First-principles data

chromium tantalate (CrTaO4) (Cmmm), W incorporated on the Ta sublattice (WTa), site fraction 1/4
functional: PBEsol
a-axis lattice constant: 6.455 Å
lattice parameter b: 6.589 Å
c: 3.005 Å
average distance from the impurity site to the 6 nearest atoms: 1.964 Å
change in cell volume per atom: -0.669 %

diamond-cubic Ge (Fd-3m)
functional: PBEsol
polycrystalline shear modulus in the Voigt-Reuss-Hill approximation: 47.59 GPa
Young's modulus (Voigt–Reuss–Hill average): 115.9 GPa
elastic constant C11: 115.6 GPa
elastic constant C12: 45.04 GPa
elastic constant C44: 58.16 GPa
ν_VRH: 0.218
observed: shear modulus 55 GPa (polycrystal, 298 K), Young's modulus 128 GPa, C11 126 GPa (diamond, 300 K), C12 48.3 GPa (single crystal, 298 K), C44 67.1 GPa (single crystal, 298 K), Poisson's ratio 0.27 (diamond, 300 K)

scheelite-type NaO4I (I4_1/a), (001) face, film 8.8 angstroms in thickness
functional: r²SCAN
mean nearest-neighbour distance: 1.887 Å
extent of the slab's atomic coordinates along the surface normal: 7.924 Å
shortest interatomic distance: 1.770 Å

CoFe (C2/m), neutral Fe vacancy (VFe) (next to 6 Co and 2 Fe), 24-atom supercell
functional: PBE
N(E) within ~0.4 eV of EF: 0.812 states/eV per atom
spin polarization near the Fermi level: -54.93 %
net μ_spin per cell: 49.83 Bohr magnetons
largest local spin magnetic moment μ_spin: 2.706 Bohr magnetons

Sn2GeSeTe2 (P3m1), (11-20) surface, 6.4 Å film
functional: SCAN
remark: doubtful: it includes the strain energy of another functional's geometry
specific surface energy: 0.37 J/m^2

Al2TeSe (R3m), sheet, 4 layers
functional: r2SCAN+rVV10
remark: doubtful
valence band maximum below the vacuum level: 4.95 eV

ordered AlP0.5As0.5 (Cm), Cd incorporated on the Al sublattice (CdAl) (site 5 of 6), with 8.33% cadmium
functional: PBEsol
calculated largest spacing between adjacent energy levels near the Fermi level: 0.981 eV
calculated E_LUMO − E_HOMO: 0.000 eV

InGaNSb (P3m1), (11-20) face, film 3.9 angstroms in thickness
functional: PBE+D4
specific surface energy: 0.41 J/m^2

ordered TiSi0.5Ge0.5 (C2/m), (100) face, film 8.9 angstroms in thickness
functional: PBE
mean nearest-neighbour distance: 2.629 Å
extent of the slab's atomic coordinates along the surface normal: 6.835 Å
shortest interatomic distance: 2.613 Å

zirconium nitride (ZrN) (P6_3/mmc), neutral H interstitial defect (H_i), 36-atom supercell, Zr-rich conditions
functional: LDA
remark: doubtful: it includes the strain energy of another functional's geometry
formation energy: 0.14 eV

HfZrS4 (C2/m)
functional: HSE06@PBE
calculated lowest direct band-gap energy E_dir: 1.679 eV

tungsten disilicide (WSi2), (110) slab, ≈9 Å thick, W → Mo substitution at the outermost W sites
functional: PBE
N(E) within ~0.2 eV of EF: 0.469 states/eV per atom

ordered SiAs0.5P0.5, isolated sheet
functional: PBE
remark: doubtful
electron affinity: 3.87 eV

GaSb (Pa-3), (001) surface, 7.5 Å film
functional: LDA
valence band maximum below the vacuum level: 4.47 eV
observed: GaSb (F-43m): ionisation energy 4.91 eV

YScN2 (P4/mmm), (110) face, film 11.8 angstroms in thickness
functional: BLYP
electron affinity: 2.81 eV

BiSbTe3 (R3m), isolated sheet, N = 3 layers
functional: r2SCAN+rVV10
remark: doubtful
valence band maximum below the vacuum level: 5.10 eV

ordered AgMg1.5Zn0.5 (P6_3/mmc)
functional: LDA
volume per atom: 17.5 A^3/atom

NaLi5 (P-3m1)
functional: PBEsol
volume per atom: 22.8 A^3/atom

9R-ZnS (R3m), (11-20) surface, 5.6 Å film
functional: HSE06
calculated lowest direct band-gap energy E_dir: 4.026 eV
observed: bulk ZnS (β, F-43m): band gap 3.6 eV (0 K)

ordered PbS0.25Se0.5Te0.25, isolated sheet
functional: PBEsol
remark: doubtful
valence band maximum below the vacuum level: 4.42 eV

MnCdV2O7 (C2)
functional: r²SCAN
remark: doubtful
harmonic average of the effective mass of holes over crystal directions: 1.923 m₀

GeSiO4 (Pmn21), (100) surface, 8.3 Å film
functional: PBEsol
valence band maximum below the vacuum level: 6.79 eV

ZrSnGeSiO8 (Imm2)
functional: MACE-MPA-0 (machine-learned potential)
K0: 187 GPa

NiW, (110) film, about 9 Å thick
functional: PBEsol
work function: 4.49 eV

ordered W0.5Mo0.5S2 (P-6m2), Cl incorporated on the S sublattice (ClS) (next to 3 W), site fraction 1/16
functional: r2SCAN+rVV10
remark: doubtful
net μ_spin per cell: 0.139 Bohr magnetons
largest local spin magnetic moment μ_spin: 0.040 Bohr magnetons

Hf4CNS2 (P-3m1), neutral B interstitial defect (B_i), 32 atoms per supercell, pure elements as reference
functional: PBE
formation energy: 1.72 eV

ordered Si0.5Ge0.5 (Ama2), (010) face, 16.6 Å slab, dangling bonds saturated with H
functional: PBE0@PBE
calculated electronic band gap: 2.05 eV
observed: Si0.5Ge0.5 (alloy, amorphous): optical gap 1.43 eV (film, hydrogenated a-Si,Ge:H, about 50 at.% Ge, magnetron sputtered, Tauc plot)

GaAlNP (R3m)
functional: PET-MAD-S 1.6 (machine-learned potential)
K0: 110 GPa

FeCoNi (Imm2)
functional: MACE-MPA-0 (machine-learned potential)
polycrystalline shear modulus in the Voigt-Reuss-Hill approximation: 72.19 GPa
Young's modulus (Voigt–Reuss–Hill average): 190.0 GPa
observed: FeCoNi (Fm-3m): shear modulus 60 GPa (polycrystal); FeCoNi (fcc, Fm-3m): Young's modulus 162.3 GPa (tensile test)

ordered In0.5Ga0.5AlO3 (R3), neutral Ga vacancy (VGa), 40 atoms per supercell, pure elements as reference
functional: PBE
formation energy: 8.58 eV

ordered SnGe1.5Si0.5N4 (Cm), neutral N vacancy (VN) (site 5 of 6), 28-atom supercell
functional: PBEsol
average outward movement of the atoms coordinating the defect site: -0.008 Å
greatest distance moved by any host atom: 0.294 Å

Zr3CN (R3c), neutral C vacancy, 30-atom cell, from the pure elements
functional: PBEsol
formation energy: 1.67 eV